Q: What does r2SCAN give for the (100) surface of BeAg2SnTe4 [I-42m] (12.1 Å film)?
A: The calculated band gap is 0.69 eV.

Task: estimate the r2SCAN result for Ag incorporated on the Au sublattice (AgAu) in YPtAuIn [#216] (1 of 8 replaced).
Answer: lattice constant a 6.861 Å, mean distance from the doped site to its 8 nearest neighbours 2.991 Å and change in volume per atom 0.030 %

Task: estimate the HSE06 result for Sn incorporated on the In sublattice (SnIn) (site 7 of 7) in In7GaP6As2 [#156] (1 of 21 replaced) (remark: doubtful).
Answer: substitution energy 1.41 eV

Q: What does HSE12s give for a (110) slab of Cr4SnS8 [#216] (10.6-Å-thick slab) (remark: doubtful: it includes the strain energy of another functional's geometry)?
A: The surface energy is 1.05 J/m².